## AgLaYZn (P4mm), (110) slab, t$_{film}$ = 10.2 Å
DFT (PBEsol) results
workfunction: 3.23 eV

## CrMn$_{2}$Ni (P4/mmm), (110) slab, t$_{film}$ = 8.2 Å
r2SCAN meta-GGA results
remark: doubtful
workfunction: 4.87 eV

## Sc6Sn2O (P-3m1), (0001) surface, 5.1 Å film
DFT (PBEsol) results
workfunction: 3.79 eV

## Mo$_{3}$Ta$_{4}$W$_{2}$ (P$\bar{3}$m1), (10$\bar{1}$0) slab, t$_{film}$ = 11.7 Å
DFT (PBEsol) results
workfunction: 4.14 eV

## Co$_{2}$Fe$_{3}$Ni (P3m1), (11$\bar{2}$0) slab, t$_{film}$ = 6.1 Å
HISS results
remark: not the ground state
workfunction: 3.71 eV

## Al$_{4}$IrNi$_{2}$Rh (R$\bar{3}$m), (11$\bar{2}$0) slab, t$_{film}$ = 6.2 Å
DFT (PBEsol) results
workfunction: 4.91 eV

## AlIn$_{2}$N$_{3}$ (P$\bar{3}$m1), (11$\bar{2}$0) slab, t$_{film}$ = 4.7 Å
HSE06 hybrid DFT results
workfunction: 4.50 eV

## SnTe3 (P4/nmm), (100) surface, 11.0 Å film
rev-vdW-DF2 results
workfunction: 4.57 eV